DFT results

- trigonal Ta₂N (ditantalum nitride) (space group P3̄1m), vanadium diffusing by the vacancy mechanism, on Ta's site, paired with a vacancy of Ta: PBEsol on r2SCAN geometries (remark: not checked against measurements; activation energies built on it missed their lab check) migration barrier within the (001) plane 3.57 eV, upper limit on the migration energy for diffusion in all three dimensions 3.89 eV, peak energy of the highest impurity–vacancy exchange step, measured from the most strongly bound impurity–vacancy pair 3.10 eV
- cubic RuSi (ruthenium monosilicide) (space group Pm3̄m), chromium diffusing by the vacancy mechanism, on Ru's site, paired with a vacancy of Ru: RPBE on r2SCAN geometries (remark: not checked against measurements; an upper bound; sensitive to the numerical settings; activation energies built on it missed their lab check) migration energy for three-dimensional diffusion 3.22 eV, peak energy of the highest impurity–vacancy exchange step, measured from the most strongly bound impurity–vacancy pair 2.78 eV
- tetragonal Al3 Ru2 (space group I4/mmm), scandium diffusing by the vacancy mechanism, on Ru's site, paired with a vacancy of Ru: RPBE on r2SCAN geometries (remark: not checked against measurements; a structure wasn't relaxed in its final electronic state; an upper bound; activation energies built on it missed their lab check) migration barrier within the (001) plane 2.85 eV, upper limit on the migration energy for diffusion in all three dimensions 8.15 eV, peak energy of the highest impurity–vacancy exchange step, measured from the most strongly bound impurity–vacancy pair 2.30 eV
- tetragonal MoSi₂ (molybdenum disilicide) (space group I4/mmm), iron hopping between interstitial positions: RPBE on r2SCAN geometries (remark: not checked against measurements) migration barrier within the (001) plane 2.50 eV, migration energy for three-dimensional diffusion 2.57 eV
- MoP (space group P-6m2), V migration by the interstitial mechanism: DFT (r2SCAN) (remark: not checked against measurements) diffusion barrier along [001] 0.85 eV, migration energy for three-dimensional diffusion 1.52 eV, solution energy at the highest saddle point, relative to bulk V 5.88 eV
- diffusion of the pair of substitutional Cu and a vacancy on Al sites along the coincidence interface of Al3Sc(111) with O-terminated α-quartz SiO2(0001), matched at 3:4 surface cells, rotated by 30°, SiO2 strained by 1.7% and 1.7%: DFT (r2SCAN) (remark: this method missed its lab check; an idealized interface; a lower structure may exist) diffusion barrier along [101̄] 1.97 eV, diffusion barrier along [1̄21̄] 1.97 eV, migration barrier along the easiest direction, referenced to bulk 0.82 eV, migration barrier in the easiest direction minus the bulk's, plus the segregation energy -1.36 eV
- WSi2 (space group I4/mmm), Ga migration by the interstitial mechanism: RPBE on r2SCAN geometries (remark: not checked against measurements; a lower, disordered structure isn't counted) migration barrier within the (001) plane 0.51 eV, migration energy for three-dimensional diffusion 2.80 eV
- diffusion of the interstitial O along the metastable form of the Σ5 (310)[001] symmetric tilt grain boundary in θ-CuAl2: DFT (r2SCAN) (remark: not checked against measurements; metastable, as the host can rebuild around the defect) diffusion barrier along [001] 1.07 eV, diffusion barrier along [13̄0] 2.09 eV, migration barrier along the easiest direction, referenced to bulk -0.30 eV, migration barrier in the easiest direction minus the bulk's, plus the segregation energy -0.62 eV